Crystal, Symmetry, Case, Functional, Remark, Result
Hf0.5Zr0.5O2 in the antipolar Pbca phase with Si substituting on 3.12% of cation sites and uncompensated V_O on 3.12% of O sites, -, "stress-free, one quasi-random Zr16Hf15SiO62 cell", r²SCAN, not checked against measurements; an electronic state is unsure, energy relative to the polar Pca21 phase 1.3 meV per formula unit
ferroelectric Pca2_1 ZrO2(001) film sandwiched between Mo(110) electrodes under short-circuit conditions, -, "8 cation planes thick, bcc Mo strained to fit the film, abrupt single-domain model, polarization counted from cubic fluorite, polarized from bottom to top, with one O moved from the film's outermost layer into the electrode at the top interface, one per 80 Å², neutral cell", PBEsol on r²SCAN+rVV10 geometries, the same calculation in r2SCAN+rVV10 missed its lab check, energy to move that O into the electrode 2.21 eV
chlorine-terminated Ge(001)-2×1 surface, -, "neutral Te atom on Ge's site, 1.28 nm² cell", RPBE//r²SCAN+rVV10, r2SCAN+rVV10 missed its lab check; includes a rearrangement of the surface, segregation energy from the ninth atomic layer to the third atomic layer (under a dimer row) (negative if favourable) -0.85 eV
Ag atom inserted into amorphous Si4O5N2, -, "charge -1, Fermi level at mid-gap, mean over cells' lowest sites", r²SCAN, not checked against measurements; a learned potential made the glass, solution energy (against bulk Ag) 2.16 eV; solution energy (against a free Ag atom) -0.71 eV
SiO2/4H-SiC(11-20) interface, -, "Si atom (bonded to 2 O at 1.62 to 1.68 Å, 1 C at 1.94 Å and 1 Si at 2.43 Å; 1.3 Å from the defect's centre; 0.6 Å into the amorphous SiO2 from the interface) at an O vacancy (charge 0; 0.6 Å into the amorphous SiO2 from the interface) in a stack", r²SCAN ΔSCF on HSE06 geometries, atoms' shifts narrowly missed their lab check; one small model of the interface; the frozen core made Si's shifts 12% too large in test molecules, core-level Si 2p binding-energy shift (relative to the same atom without the defect) -0.68 eV
"gallium-doped Hf0.5Zr0.5O2, antipolar orthorhombic phase (Pbca), 12.5% of cation sites doped, 3.12% of oxygen sites vacant as compensation", -, "clamped to the polar phase's (111) plane at 0% biaxial strain, in its own lowest orientation, one quasi-random Hf14Zr14Ga4O62 cell", r²SCAN+rVV10, -, volume per cation site 33.02 Å³; mean in-plane stress (positive if tensile) 2.6 GPa
amorphous gallium zinc oxide with an atomic Ga:Zn ratio of 1:5, -, "Zn atom (bonded to 4 O at 1.98 to 2.12 Å), defect-free, quenched sample 3", LAK on r²SCAN geometries, such values missed their lab check; a learned potential made the glass, quadrupole coupling C_Q of ⁶⁷Zn -22.8 MHz
MoP, P-6m2, "Ta migration by the vacancy mechanism, on Mo's site, paired with a vacancy of Mo", r²SCAN, this method missed its lab check; a structure wasn't relaxed in its final electronic state, activation energy of diffusion at a fixed vacancy concentration 4.02 eV